First-principles data

1. CrGaS2Br2, sheet: PBEsol lattice parameter a 3.518 Å, cell length b 4.774 Å, mean nearest-neighbour (NN) spacing 2.435 Å, vertical distance between the top and bottom atoms 5.661 Å
2. hexagonal WOSe in P-6m2: r2SCAN calculated Eg 0.00 eV
3. monoclinic La2V2O9 in C2/m: PBEsol minimum first-shell coordination distance d_min of La 2.265 Å, longest La–neighbour distance in the first coordination sphere 2.627 Å
4. ScCdInO4 in R3m, +1.6% biaxial strain in the (0001) plane: SevenNet-l3i5+D3(BJ) (machine-learned potential) atomic volume 14.2 Å^3/atom
5. hexagonal Y3Fe13Si2 in P6/mmm: PBE largest local magnetic moment (spin contribution) 2.250 μ_B
6. tetragonal Ru3NiGe6 in P-4c2: PBE largest local magnetic moment (spin contribution) 0.000 μ_B
7. rhombohedral CuRh2N2Cl2 in R3m, (11-20) biaxial strain, ε = +1.5%: PBEsol lattice parameter a 6.253 Å, cell parameter along the c axis 17.50 Å, crystallographic density Dx 6.283 g/cc, mean nearest-neighbour (NN) spacing 2.065 Å, minimum first-shell coordination distance d_min of Cl 2.279 Å, longest Cl–neighbour distance in the first coordination sphere 2.641 Å
8. HfZrN in Cmmm: SevenNet-l3i5 (machine-learned potential) atomic volume 16.0 Å^3/atom